Computed values

| Formula | Symmetry | Method | Remark | Lowest zone-centre optic mode frequency (negative when imaginary) [cm^-1] |
|---|---|---|---|---|
| HfNbCSn | P6₃mc, hexagonal | GGA-PBEsol | - | 61.37 |
| PdNi₄Cu₄ | I4/mmm, tetragonal | EAM (force field) | - | 132.9 |
| Zr₃NiCu₂Al₃ | P6̄2m, hexagonal | GGA-PBEsol | - | 134.2 |
| Au₂PdSn | I4̄m2, tetragonal | MACE-MPA-0 (machine-learned potential) | - | 60.42 |
| HgGaTeI | P3m1, trigonal | rVV10 | - | 26.54 |
| Ti2CoCu | P4mm | EAM (force field) | - | 173.3 |
| Ti₅MoCu₂ | I4/mmm, tetragonal | PET-MAD-S 1.6 (machine-learned potential) | - | 83.56 |
| Hf₂MoPd | Fm3̄m, cubic | GGA-PBEsol | - | 148.9 |
| Mg₃RhPt₂ | P3̄m1, trigonal | GGA-PBEsol | - | 62.53 |
| RbKCdO₂ | I4mm, tetragonal | SevenNet-l3i5 (machine-learned potential) | - | 64.18 |
| Sc₂Zn₂Al | P4/mbm, tetragonal | GGA-PBEsol | - | 111.5 |
| HgZn₄S₃Te₂ | R3m, rhombohedral | SevenNet-l3i5 (machine-learned potential) | - | 25.69 |
| WRu₅ | P6̄2m, hexagonal | GGA-PBEsol | - | 144.2 |
| Mg3Zn2Sn | P4/mmm | PET-MAD-S 1.6 (machine-learned potential) | - | 42.72 |
| TiCu4 | I4/m | PET-OMAD-S (machine-learned potential) | - | 156.5 |
| SrMgCu₂Ga₂ | P3̄m1, trigonal | PET-MAD-S 1.6 (machine-learned potential) | - | 82.84 |
| Hf₂ZrTi₂S₁₀ | C2/m, monoclinic | SevenNet-0+D3(BJ) (machine-learned potential) | - | 36.49 |
| Ba₂NbO₄ | I4/mmm, tetragonal | MACE-MPA-0 (machine-learned potential) | - | 69.42 |
| LaRuPdSi₂ | I4̄m2, tetragonal | PET-MAD-S 1.6 (machine-learned potential) | - | 106.3 |
| Fe2Pt2Ni5 | C2/m | GGA-PBEsol | - | 69.96 |
| Fr4OCl2 | I4/mmm | GGA-PBEsol | - | -26.65 |
| Zr₃MoAl₂N₂ | P3m1, trigonal | PET-OMat-S (machine-learned potential) | - | 73.59 |
| TiSnPtS₆ | R3, rhombohedral | SevenNet-0+D3(BJ) (machine-learned potential) | doubtful: it relaxed to a cell whose proportions differ from the given one's by over 8% | 57.07 |
| Ti₃C₂N | Immm, orthorhombic | SevenNet-0 (machine-learned potential) | - | 149.8 |
| YNiSiN | P4/nmm, tetragonal | MACE-MPA-0 (machine-learned potential) | - | 108.6 |
| TiTaMoCo | F-43m | SevenNet-0 (machine-learned potential) | - | 75.92 |
| Pt3Ni4 | R-3m | MEAM (force field) | - | 43.27 |
| FePd3Cu | Cmcm | PET-OMat-S (machine-learned potential) | - | 94.07 |
| La4CoBi2 | I4/mmm | GGA-PBEsol | - | 48.70 |
| MgZn₃Se₃Te | P3m1, trigonal | GGA-PBEsol | - | 37.41 |
| SrAgBiSe3 | P21/m | GGA-PBEsol | - | 32.38 |
| Ni2SnSb | Pbcm | GGA-PBEsol | - | 73.09 |